Calculated properties

With PBEsol+SOC, we obtain for Ca3Al4Ga2 (space group P-62m) (remark: doubtful) an average DOS within approximately ±0.2 eV of the Fermi level of 0.387 states/eV per atom.
Calculations on Hf2ZrInC (space group P4/mmm) with DFT-LDA yield an average DOS within approximately ±0.2 eV of the Fermi level of 0.487 states/eV per atom.
With HSEsol+SOC, we obtain for tetragonal Cu3 Te2 (space group P4mm) (with the lattice vectors of Ag3Te2) (remark: doubtful: a control may not isolate what it is meant to, or may not be quite as described) an average DOS within approximately ±0.2 eV of the Fermi level of 0.346 states/eV per atom.
With r2SCAN meta-GGA, we obtain for TiNiSi2 (space group P4/nmm) an average DOS within approximately ±0.2 eV of the Fermi level of 0.686 states/eV per atom, an arithmetic mean of the Voigt and Reuss shear moduli of 98.07 GPa, an aggregate Young's modulus Y (VRH) of 238.8 GPa, a C11 of 264.9 GPa, a C12 of 104.8 GPa and a C13 of 85.23 GPa.
Calculations on monoclinic Ge1 Si3 Ta2 (space group Cm) (with the lattice vectors of W2GeSi3) with HSE06 hybrid DFT yield an average DOS within approximately ±0.2 eV of the Fermi level of 0.220 states/eV per atom.
With HSE06 hybrid DFT, we obtain for MnP-type tungsten phosphide (space group Pnma) (-2% biaxial strain parallel to (010)) an average DOS within approximately ±0.2 eV of the Fermi level of 0.284 states/eV per atom, an E_strain of 19.85 meV per atom and a half-trace of the in-plane stress tensor (compression negative) of -11.26 GPa.
Calculations on 2H-tantalum disulfide (+3% biaxial strain parallel to (0001)) with HSE06+D3(BJ) yield an average DOS within approximately ±0.2 eV of the Fermi level of 0.675 states/eV per atom, an E_strain of 28.86 meV per atom and a half-trace of the in-plane stress tensor (compression negative) of 8.246 GPa.
With HSE06 hybrid DFT, we obtain for TiNbO4 (space group I-4m2) (-1% uniaxial strain along [001]) an average DOS within approximately ±0.2 eV of the Fermi level of 0.138 states/eV per atom, a spin polarisation near the Fermi level of 62.87 %, a largest on-site spin moment of 0.618 Bohr magnetons, an E_strain of 0.605 meV per atom and a uniaxial stress σ (positive in tension) of -1.534 GPa.
With optB88-vdW, we obtain for rhombohedral Au2 Sb1 Sn1 (space group R-3m) ((11-20) in-plane biaxial strain of +1.5%, no out-of-plane cell relaxation) an average DOS within approximately ±0.2 eV of the Fermi level of 0.512 states/eV per atom, an average v_F of 9.287 10⁵ m/s, an E_strain of 5.050 meV per atom and a half-trace of the in-plane stress tensor (compression negative) of 2.015 GPa.
Calculations on tetragonal Al1 Mg6 Si1 (space group P4/mmm) with mBEEF (remark: doubtful: the k-mesh, or the interpolation on it, may be too coarse) yield an average DOS within approximately ±0.2 eV of the Fermi level of 0.379 states/eV per atom.
Calculations on tetragonal Al1 Cu2 Ni2 (space group I4/mmm) with MS0 yield an average DOS within approximately ±0.2 eV of the Fermi level of 0.428 states/eV per atom.
Calculations on tetragonal Co1 Cu5 (space group P4/mmm) (with the lattice vectors of CoPt5) with r2SCAN+rVV10 yield an average DOS within approximately ±0.2 eV of the Fermi level of 0.469 states/eV per atom, a spin polarisation near the Fermi level of -28.29 % and a largest on-site spin moment of 2.184 Bohr magnetons.
With DFT-LDA, we obtain for Ti3Zn2Ga (space group Cmmm) an average DOS within approximately ±0.2 eV of the Fermi level of 0.948 states/eV per atom.
Calculations on monoclinic Li1 S1 Te2 (space group Cm) with r2SCAN+SOC yield an average DOS within approximately ±0.2 eV of the Fermi level of 0.342 states/eV per atom and an average v_F of 3.723 10⁵ m/s.
Calculations on tetragonal Hf2 N3 Y1 (space group I4/mmm) with DFT (PBEsol) yield an average DOS within approximately ±0.2 eV of the Fermi level of 0.240 states/eV per atom, an arithmetic mean of the Voigt and Reuss shear moduli of 167.4 GPa, an aggregate Young's modulus Y (VRH) of 408.0 GPa, a C11 of 439.2 GPa, a C12 of 180.2 GPa and a C13 of 99.02 GPa.
With HSE06 hybrid DFT, we obtain for Pt2Al3 (space group I4/mmm) (on the lattice of Co2Al3) an average DOS within approximately ±0.2 eV of the Fermi level of 0.168 states/eV per atom.
Calculations on orthorhombic C1 Ru1 Ti1 (space group Pmn2_1) with DFT-LDA yield an average DOS within approximately ±0.2 eV of the Fermi level of 0.558 states/eV per atom.
Calculations on ScC2 (space group P6/mmm) (on the lattice of ScB2) with HSE06 hybrid DFT yield an average DOS within approximately ±0.2 eV of the Fermi level of 0.395 states/eV per atom and an average v_F of 7.262 10⁵ m/s.
Calculations on trigonal S2 Te2 W1 Zr1 (space group P3m1) (P = 4 GPa) with HSE06 hybrid DFT yield an average DOS within approximately ±0.2 eV of the Fermi level of 0.235 states/eV per atom.
Calculations on tetragonal P1 Pb1 Ti2 Zr2 (space group I4mm) with HSE06 hybrid DFT yield an average DOS within approximately ±0.2 eV of the Fermi level of 0.550 states/eV per atom.
With WC, we obtain for tetragonal Au6 Sc1 Zr1 (space group P4/mmm) (with the lattice vectors of ScZrRh6) an average DOS within approximately ±0.2 eV of the Fermi level of 0.852 states/eV per atom.
Calculations on TaZrCN (space group Pmm2) (on the lattice of HfZrCN) with DFT (PBEsol) yield an average DOS within approximately ±0.2 eV of the Fermi level of 0.233 states/eV per atom.
Calculations on tetragonal Cu1 Hf1 Ru1 Si2 (space group I-4m2) (+0.75% biaxial strain parallel to (001)) with SCAN yield an average DOS within approximately ±0.2 eV of the Fermi level of 0.619 states/eV per atom.
Calculations on tetragonal Ag3 Bi1 S4 (space group I-42m) with r2SCAN+SOC yield an average DOS within approximately ±0.2 eV of the Fermi level of 0.409 states/eV per atom.
Calculations on CoPdCu (space group Imm2) with WC yield an average DOS within approximately ±0.2 eV of the Fermi level of 1.191 states/eV per atom, an average v_F of 2.431 10⁵ m/s, a spin polarisation near the Fermi level of -75.90 % and a largest on-site spin moment of 1.834 Bohr magnetons.
Calculations on tetragonal Hf2 Mo1 Ni1 (space group P4/mmm) (with the lattice vectors of Hf2MoPd) with DFT (PBEsol) yield an average DOS within approximately ±0.2 eV of the Fermi level of 0.887 states/eV per atom and an average v_F of 3.544 10⁵ m/s.
Calculations on tetragonal Mg2 Ru2 Y1 (space group I4/mmm) with r2SCAN+rVV10 yield an average DOS within approximately ±0.2 eV of the Fermi level of 0.671 states/eV per atom, a spin polarisation near the Fermi level of -54.74 % and a largest on-site spin moment of 1.006 Bohr magnetons.
Calculations on tetragonal Ca1 Ir1 Sn3 (space group I4mm) with DFT-LDA yield an average DOS within approximately ±0.2 eV of the Fermi level of 0.353 states/eV per atom.
With v2-sregTM, we obtain for tetragonal Mo2 Rh3 Ru1 Si2 (space group I4mm) (under uniaxial strain of -2.4% in the [110] direction, other dimensions fixed) an average DOS within approximately ±0.2 eV of the Fermi level of 0.447 states/eV per atom.
With r2SCAN meta-GGA, we obtain for tetragonal B1 N3 Zn3 (space group P4/mmm) an average DOS within approximately ±0.2 eV of the Fermi level of 0.045 states/eV per atom.
With DFT (PBEsol), we obtain for orthorhombic Mn1 Nb2 Ta1 (space group Immm) (with the lattice vectors of HfNb2Mn) an average DOS within approximately ±0.2 eV of the Fermi level of 0.658 states/eV per atom and an average v_F of 4.889 10⁵ m/s.
With WC, we obtain for trigonal Al2 N1 Ti6 (space group P-3m1) an average DOS within approximately ±0.2 eV of the Fermi level of 1.089 states/eV per atom.